With r2SCAN meta-GGA, we obtain for a Ge–Nb defect pair (Ge_Zr–Nb_Zr) in monoclinic O2Zr [#14] (charge +1) (remark: such values missed their lab check) an initial-state shift in O 1s core-electron binding energy (ΔCEBE) from its perfect-crystal value, for a single atom 1.0 Å from the defect center of 0.63 eV, an initial-state shift in O 1s core-electron binding energy (ΔCEBE) from its perfect-crystal value, for a single atom 1.7 Å from the defect center of 0.09 eV, an initial-state shift in O 1s core-electron binding energy (ΔCEBE) from its perfect-crystal value, for a single atom 2.3 Å from the defect center of 0.38 eV, an initial-state shift in O 1s core-electron binding energy (ΔCEBE) from its perfect-crystal value, for a single atom 2.5 Å from the defect center of 0.71 eV, an initial-state shift in O 1s core-electron binding energy (ΔCEBE) from its perfect-crystal value, for a single atom 2.6 Å from the defect center of 0.27 eV and an initial-state shift in O 1s core-electron binding energy (ΔCEBE) from its perfect-crystal value, for a single atom 2.9 Å from the defect center of 0.07 eV.